| crystal | symmetry | system | theory | surface energy [J/m²] |
|---|---|---|---|---|
| ScCo4Sb2 (100) | No. 136 | 10.9 Å film | r2SCAN meta-GGA | 1.10 |